DFT-r2SCAN predicts that BaNi on top of a-Al₂O₃ (remark: a learned potential made the glass; this method failed a lab check: effective work function on HfO₂) has an effective work function of 3.31 eV.
DFT-r2SCAN predicts that Ti₃Be on top of a-ZrO₂ (remark: a learned potential made the glass; this method failed a lab check: effective work function on HfO₂) has an effective work function of 3.77 eV.
DFT-r2SCAN gives Pd on top of a-HfO₂ (remark: a learned potential made the glass; this method failed a lab check: effective work function on HfO₂) an effective work function of 4.94 eV.
DFT-r2SCAN gives Ga3Zr on amorphous HfSiO4 (remark: a learned potential made the glass; this method failed a lab check: effective work function on HfO₂) an effective work function of 4.14 eV.
DFT-r2SCAN predicts that Zr3Ir on amorphous SiO2 (remark: a learned potential made the glass) has an effective work function of 3.55 eV, a workfunction of the detached gate metal of 3.26 eV and an unrelaxed work of separation of 3.02 J m⁻².
DFT-r2SCAN gives AlNb on top of a-HfO₂ (remark: a learned potential made the glass; this method failed a lab check: effective work function on HfO₂) an effective work function of 3.64 eV.
DFT-r2SCAN gives Al₃La on top of a-ZrO₂ (remark: a learned potential made the glass; this method failed a lab check: effective work function on HfO₂) an effective work function of 3.70 eV.
DFT-r2SCAN predicts that RuTi on amorphous SiO2 (remark: a learned potential made the glass) has an effective work function of 3.94 eV, a workfunction of the detached gate metal of 3.56 eV and an unrelaxed work of separation of 2.48 J m⁻².
DFT-r2SCAN gives PtTi on top of a-HfO₂ (remark: a learned potential made the glass; this method failed a lab check: effective work function on HfO₂) an effective work function of 3.77 eV.
DFT-r2SCAN predicts that La₃Mg on top of a-HfO₂ (remark: a learned potential made the glass; this method failed a lab check: effective work function on HfO₂) has an effective work function of 3.32 eV.
DFT-r2SCAN predicts that W₃Re on top of a-Al₂O₃ (remark: a learned potential made the glass; this method failed a lab check: effective work function on HfO₂) has an effective work function of 4.16 eV.
DFT-r2SCAN gives NiPt on top of a-HfO₂ (remark: a learned potential made the glass; this method failed a lab check: effective work function on HfO₂) an effective work function of 4.82 eV.
DFT-r2SCAN gives Y₃Ta on top of a-SiO₂ (remark: a learned potential made the glass) an effective work function of 3.25 eV and a workfunction of the detached gate metal of 2.88 eV.
DFT-r2SCAN predicts that Ag₃Sc on top of a-Al₂O₃ (remark: a learned potential made the glass; this method failed a lab check: effective work function on HfO₂) has an effective work function of 3.75 eV.
DFT-r2SCAN predicts that Pt₃Ir on top of a-ZrO₂ (remark: a learned potential made the glass; this method failed a lab check: effective work function on HfO₂) has an effective work function of 5.05 eV.
DFT-r2SCAN gives Ir₃Be on top of a-SiO₂ (remark: a learned potential made the glass) an effective work function of 4.60 eV, a workfunction of the detached gate metal of 4.70 eV and an unrelaxed work of separation of 1.48 J m⁻².
DFT-r2SCAN gives CoV on amorphous Al2O3 (remark: a learned potential made the glass; this method failed a lab check: effective work function on HfO₂) an effective work function of 3.98 eV.
DFT-r2SCAN gives MgPt on amorphous Al2O3 (remark: a learned potential made the glass; this method failed a lab check: effective work function on HfO₂) an effective work function of 3.79 eV.
DFT-r2SCAN gives HfNi on amorphous SiO2 (remark: a learned potential made the glass) an effective work function of 3.76 eV, a workfunction of the detached gate metal of 3.69 eV and an unrelaxed work of separation of 2.23 J m⁻².
DFT-r2SCAN predicts that Ti3Lu on amorphous HfO2 (remark: a learned potential made the glass; this method failed a lab check: effective work function on HfO₂) has an effective work function of 3.35 eV.
DFT-r2SCAN predicts that NbSn on top of a-HfO₂ (remark: a learned potential made the glass; this method failed a lab check: effective work function on HfO₂) has an effective work function of 4.29 eV.
DFT-r2SCAN predicts that Ga₃Ag on top of a-SiO₂ (remark: a learned potential made the glass) has an effective work function of 4.09 eV, a workfunction of the detached gate metal of 4.24 eV and an unrelaxed work of separation of 0.112 J m⁻².
DFT-r2SCAN gives TiSi₃ on top of a-HfO₂ (remark: a learned potential made the glass; this method failed a lab check: effective work function on HfO₂) an effective work function of 3.82 eV.
DFT-r2SCAN gives In₃Ru on top of a-ZrO₂ (remark: a learned potential made the glass; this method failed a lab check: effective work function on HfO₂) an effective work function of 3.96 eV.
DFT-r2SCAN gives TiW on top of a-ZrO₂ (remark: a learned potential made the glass; this method failed a lab check: effective work function on HfO₂) an effective work function of 3.72 eV.
DFT-r2SCAN gives Bi₃Ni on top of a-ZrO₂ (remark: a learned potential made the glass; this method failed a lab check: effective work function on HfO₂) an effective work function of 4.32 eV.
DFT-r2SCAN predicts that Ir₃Sc on top of a-HfO₂ (remark: a learned potential made the glass; this method failed a lab check: effective work function on HfO₂) has an effective work function of 4.14 eV.
DFT-r2SCAN gives Tc on top of a-HfSiO₄ (remark: a learned potential made the glass; this method failed a lab check: effective work function on HfO₂) an effective work function of 4.26 eV.
DFT-r2SCAN predicts that Zn on top of a-HfO₂ (remark: a learned potential made the glass; this method failed a lab check: effective work function on HfO₂) has an effective work function of 3.87 eV.
DFT-r2SCAN predicts that Hf₃Co on top of a-HfO₂ (remark: a learned potential made the glass; this method failed a lab check: effective work function on HfO₂) has an effective work function of 3.50 eV.
DFT-r2SCAN predicts that NiTi on amorphous Al2O3 (remark: a learned potential made the glass; this method failed a lab check: effective work function on HfO₂) has an effective work function of 3.85 eV.
DFT-r2SCAN gives MoTi on top of a-ZrO₂ (remark: a learned potential made the glass; this method failed a lab check: effective work function on HfO₂) an effective work function of 3.84 eV.